Calculated properties

formula & system & method & remark & result \\
\hline
monoclinic HfO$_{2}$ & substitutional sulfur on the oxygen site paired with substitutional tantalum on the hafnium site, charge -1, spin 1, on the O site with 3 Hf at a mean 2.08 Å, about C1 symmetry, nucleus: Hf with 6 O at 2.04 to 2.34 Å and 1 S at 2.37 Å, 4.41 Å from the atom with the most spin & r2SCAN on HSE06 geometries & hardly checked against measurements for such a metal; the isotropic part lacks core polarization & Hf-177 isotropic HFCC 9.85 MHz; ¹⁷⁷Hf dipolar HFC A$_{dip}$ (A∥ = A$_{iso}$ + 2A_dip) 0.56 MHz \\
corundum (Al$_{2}$O$_{3}$) & substitutional germanium on the aluminum site paired with substitutional silicon on the aluminum site, charge -1, spin 1/2, about C3 symmetry, nucleus: Si with 6 O at 1.77 to 1.87 Å, part of the defect, 3.29 Å from the atom with the most spin & HSE & this charge is never the stable one; the isotropic part lacks core polarization & weakest principal silicon-29 hyperfine coupling 0.79 MHz; intermediate-magnitude principal value of the ²⁹Si hyperfine tensor 2.24 MHz; largest-magnitude principal value of the ²⁹Si hyperfine tensor 2.24 MHz \\
reaction of SiHF$_{2}$-SiH$_{3}$ with H$_{2}$O$_{2}$/HF in water (Si-Si bond oxidation, silicon cluster model) & 1 mol dm⁻³ preassociated etchant, 3 further water molecules treated explicitly, oxidation in more than one elementary step & ωB97M-V/C-PCM//B3LYP-D4 & this method missed its lab check & relative Gibbs energy of the pre-reactive complex (25 °C, separated reactants as zero) 20.2 kJ/mol; Gibbs energy of the addition intermediate at 25 °C measured from the isolated reactants 43.2 kJ/mol; free energy of the second TS referenced to infinitely separated reactants (2 Si–O bonds form, Si–Si and O–O break) at 25 °C 68.9 kJ/mol; Gibbs energy ΔG of the post-reactive complex relative to the reactants at infinite separation (25 °C) -544.7 kJ/mol \\
a-In–Ga–Zn–O with cation ratio In:Ga:Zn = 3:2:1 & Ga atom (bonded to 5 O; 3.22 Å from the defect) at an O vacancy holding one H (charge -1; as H on metal; the missing O was bonded to 1 In, 1 Ga and 2 Zn; nearest metals Ga at 1.8 Å, Zn at 2.1 Å, In at 2.4 Å, Zn at 2.7 Å and Ga at 3.2 Å) & r²SCAN & such values missed their lab check; a learned potential made the glass; it may ionize in a larger cell; metals trap two of the electrons, and in HSE06 such forms are almost never as stable as charge +1; the sign means little, as η is near 1 & quadrupole interaction constant C_Q of the ⁷¹Ga nucleus -7.6 MHz; electric-field-gradient (EFG) asymmetry η 0.95 \\